CaSiTeO6 in #149, temperature: 300 K by r2SCAN → κ_L along a in a single 100 nm grain 11 W/m-K, b-axis lattice thermal conductivity of a single 100 nm grain 11 W/m-K, phonon thermal conductivity in the c direction inside one 100 nm grain 4.1 W/m-K
ZnNiFe4O8 in #160, temperature: 600 K by r2SCAN+U → κ_L along a in a single 100 nm grain 5.5 W/m-K, b-axis lattice thermal conductivity of a single 100 nm grain 5.5 W/m-K, phonon thermal conductivity in the c direction inside one 100 nm grain 5.1 W/m-K
VO2 in I4/m, at 300 K by r2SCAN+U → κ_L along a in a single 100 nm grain 4.1 W/m-K, b-axis lattice thermal conductivity of a single 100 nm grain 4.1 W/m-K, phonon thermal conductivity in the c direction inside one 100 nm grain 13 W/m-K
GaAl2Te3 in #12, temperature: 600 K by r2SCAN+rVV10 → κ_L along a in a single 100 nm grain 0.62 W/m-K, b-axis lattice thermal conductivity of a single 100 nm grain 3.8 W/m-K, phonon thermal conductivity in the c direction inside one 100 nm grain 0.86 W/m-K
La3AuGeSe7 in P63, at 300 K by r2SCAN+rVV10 → κ_L along a in a single 100 nm grain 0.85 W/m-K, b-axis lattice thermal conductivity of a single 100 nm grain 0.85 W/m-K, phonon thermal conductivity in the c direction inside one 100 nm grain 1.4 W/m-K
Mg3CdO4 in Pmmm, at 600 K by r2SCAN → κ_L along a in a single 100 nm grain 4.2 W/m-K, b-axis lattice thermal conductivity of a single 100 nm grain 3.0 W/m-K, phonon thermal conductivity in the c direction inside one 100 nm grain 2.4 W/m-K
Ba4NdMn3O12 in R-3m, at 300 K by r2SCAN+U (remark: metallic, and in good metals electrons carry most of the heat; the lattice part leaves out scattering by electrons, so may be too high) → κ_L along a in a single 100 nm grain 1.1 W/m-K, b-axis lattice thermal conductivity of a single 100 nm grain 1.1 W/m-K, phonon thermal conductivity in the c direction inside one 100 nm grain 1.3 W/m-K
ilmenite NaBiO3 in #148, temperature: 300 K by r2SCAN → κ_L along a in a single 100 nm grain 4.3 W/m-K, b-axis lattice thermal conductivity of a single 100 nm grain 4.3 W/m-K, phonon thermal conductivity in the c direction inside one 100 nm grain 1.6 W/m-K
pyrophanite (MnTiO3) in R-3, at 600 K by r2SCAN+U → κ_L along a in a single 100 nm grain 3.6 W/m-K, b-axis lattice thermal conductivity of a single 100 nm grain 3.6 W/m-K, phonon thermal conductivity in the c direction inside one 100 nm grain 2.9 W/m-K
NaCrF4 in #14, temperature: 300 K by r2SCAN+U → κ_L along a in a single 100 nm grain 1.2 W/m-K, b-axis lattice thermal conductivity of a single 100 nm grain 1.8 W/m-K, phonon thermal conductivity in the c direction inside one 100 nm grain 2.5 W/m-K
Ca5Al2Sb6 in #55, temperature: 600 K by r2SCAN+rVV10 → κ_L along a in a single 100 nm grain 0.68 W/m-K, b-axis lattice thermal conductivity of a single 100 nm grain 0.71 W/m-K, phonon thermal conductivity in the c direction inside one 100 nm grain 1.1 W/m-K
BaAlGeF in #129, temperature: 600 K by r2SCAN → κ_L along a in a single 100 nm grain 2.8 W/m-K, b-axis lattice thermal conductivity of a single 100 nm grain 2.8 W/m-K, phonon thermal conductivity in the c direction inside one 100 nm grain 0.98 W/m-K
Sr5Bi2O2 in #123, temperature: 300 K by r2SCAN+rVV10 → κ_L along a in a single 100 nm grain 2.2 W/m-K, b-axis lattice thermal conductivity of a single 100 nm grain 2.2 W/m-K, phonon thermal conductivity in the c direction inside one 100 nm grain 1.6 W/m-K
o'-P2O5 in #62, temperature: 600 K by r2SCAN+rVV10 → κ_L along a in a single 100 nm grain 1.8 W/m-K, b-axis lattice thermal conductivity of a single 100 nm grain 6.4 W/m-K, phonon thermal conductivity in the c direction inside one 100 nm grain 2.6 W/m-K
RbPt2S3 in #166, temperature: 600 K by r2SCAN → κ_L along a in a single 100 nm grain 1.5 W/m-K, b-axis lattice thermal conductivity of a single 100 nm grain 1.5 W/m-K, phonon thermal conductivity in the c direction inside one 100 nm grain 0.24 W/m-K
CsHgAsS3 in #14, temperature: 300 K by r2SCAN+rVV10 → κ_L along a in a single 100 nm grain 0.32 W/m-K, b-axis lattice thermal conductivity of a single 100 nm grain 0.47 W/m-K, phonon thermal conductivity in the c direction inside one 100 nm grain 0.41 W/m-K